Simulation summary

[r2SCAN] Mg4CaZnCl12, sheet: EA = 2.9 eV